HISS run on RhNbO4 (P2/c), (010) surface, 17.1 Å film finished: computed smallest direct gap = 3.363 eV
LDA run on MgZr2, (10-11) film, about 14 Å thick finished: density of states within about 0.2 eV of the Fermi level = 0.919 states/eV per atom
MACE-MPA-0 (machine-learned potential) run on Ta3Ru4Al (R-3m), substitutional Nb on the Ta site (8-fold site), site fraction 1/12 finished: substitution energy = 0.32 eV
TASK run on BaSrMnO4 (I4mm), Pb substituting for Sr, 1 in 4 finished: net spin moment of the cell = 0.000 μB, largest spin moment on one atom = 3.045 μB
r2SCAN-L run on LaRuFeSi2 (I-4m2) (remark: doubtful: it includes the strain energy of another functional's geometry) finished: formation energy = -0.67 eV/atom
r2SCAN+D3(BJ) run on MnP-type WP (Pnma), substitutional B on the P site, site fraction 1/16 finished: substitution energy = 1.13 eV
r2SCAN+D3(BJ)-ATM run on LaAgOSe(101) (P4/nmm), 11.2 Å thin film finished: ionization energy = 3.17 eV
r2SCAN run on hexagonal YH3O3(0001), 3.5 Å thin film finished: computed band gap = 5.25 eV
SevenNet-l3i5 (machine-learned potential) run on TaMo3Se8 (Pmm2), substitutional Cl on the Se site (site 3 of 4), site fraction 1/16 (remark: doubtful: it includes the strain energy of another functional's geometry) finished: substitution energy = 0.20 eV
r2SCAN run on ordered Y2Si0.5Ge0.5S(100) (I-4m2), 8.5 Å thin film finished: mean distance to the nearest neighbour = 2.804 Å, distance between the film's outermost nuclei = 5.864 Å, shortest distance between two atoms = 2.748 Å
r2SCAN run on La2MoO6 (P21/c), neutral La interstitial, relative to the pure elements, supercell of 36 atoms finished: formation energy = -3.62 eV
HSE06 run on Mg3Zn2CdS3Se3 (Cm) finished: mean distance from Zn to its 4 nearest neighbours = 2.432 Å, mean distance from Cd to its 4 nearest neighbours = 2.595 Å